Simulation summary

When calcium aluminum oxide (CaAl2O4) (space group C2/c) is calculated with r2SCAN meta-GGA, the magnetic moment per atom is 0.0 μ_B/atom.

We ran r²SCAN+rVV10 on strontium yttrium ruthenium oxide (Sr2YRuO6) (space group P21/c) and found that its magnetic moment per atom is 0.0 μ_B/atom.

When Ba3Fe2TeO9 (space group P63mc) is calculated with r²SCAN+U, the magnetic moment per atom is 0.0 μ_B/atom.

When HfOS (space group P3m1) is calculated with r²SCAN+D4, the magnetic moment per atom is 0.0 μ_B/atom.

When strontium beryllium iodide (SrBeI4) (space group P4/nbm) is calculated with r²SCAN+rVV10, the magnetic moment per atom is 0.0 μ_B/atom.

We ran HSEsol on barium magnesium arsenide (BaMg2As2) (space group I4/mmm) and found that its magnetic moment per atom is 0.0 μ_B/atom.

We ran GGA-PBE on CrSeCl (space group P213) and found that its magnetic moment per atom is 1.0 μ_B/atom.

We ran r²SCAN+rVV10 on CsSbTe3 (space group P21/c) and found that its magnetic moment per atom is 0.0 μ_B/atom.

We ran r2SCAN meta-GGA on Mg2AlSbO6 (space group R3) and found that its magnetic moment per atom is 0.0 μ_B/atom.

When manganese palladium fluoride (MnPd2F6) (space group P-31m) is calculated with HSE06 hybrid DFT, the magnetic moment per atom is 0.1 μ_B/atom.

We ran r²SCAN+rVV10 on cesium lutetium selenide (CsLu2Se6) (space group Immm) and found that its magnetic moment per atom is 0.0 μ_B/atom.

When Lu2CI (space group I41/amd) is calculated with r2SCAN meta-GGA, the magnetic moment per atom is 0.0 μ_B/atom.